{"formula": "monoclinic Au₃Pd₃Sn₂", "sg": "Pm", "xc": "DFT-PBE", "mean distance from the Pd site to its 11 nearest neighbours [Å]": 2.936}